Calculated properties

Compound & Space group & System & Method & Remark & Result \\
\hline
tetragonal Cs2RuO2Cl4 & I4/mmm & (101) slab, 11.6 Å thick film & r2SCAN & - & surface energy 0.08 J/m² \\
monoclinic NbB3 & C2/c & - & rev-vdW-DF2 & - & ΔH_f -0.50 eV atom⁻¹ \\
orthorhombic Co3PdNi4 & Pmm2 & - & r2SCAN & - & density of electronic states g(E) within roughly 0.4 eV on either side of the Fermi level 0.994 states/eV per atom; degree of spin polarisation around E_F -72.76 %; maximum local spin moment 2.037 μ_B \\
trigonal Y3SeS2 & P-3m1 & neutral yttrium vacancy (V_{Y}) (next to 6 S), 24-atom supercell, referenced to the pure elements & PBEsol & doubtful & formation energy E_f 1.62 eV \\
Ti6RuCu5 & Cm & neutral Ru-on-Cu antisite (site 3 of 3), 36-atom cell, from the pure elements & HSE06 & doubtful: it includes the strain energy of another functional's geometry & formation energy E_f -0.29 eV \\
NaO3 & Imm2 & - & HSE03 & - & computed energy band gap 0.00 eV \\
monoclinic Zr7TaC4N4 & Pm & - & BEEF-vdW & - & density of electronic states g(E) within roughly 0.4 eV on either side of the Fermi level 0.323 states/eV per atom \\
Al2S2Se & C2/m & - & PET-MAD-S 1.6+D3(BJ) (machine-learned potential) & - & minimum optical phonon frequency ω_min at the Γ point (imaginary modes negative) 52.70 cm-1 \\